DFT results

We ran PET-OMat-S (machine-learned potential) on HfPdAgSi2 (I-4m2) and found that its elastic constant C44 is 44.69 GPa and its Poisson's ratio (Hill average) is 0.387. When InGaMgO4 (R3m) is calculated with GW (G0W0 from r2SCAN), the theoretical band gap is 3.91 eV.